Within PBEsol, MgScIrNi in F-43m is found to have a lowest optical phonon at the zone centre (negative if imaginary) of 141.0 cm⁻¹.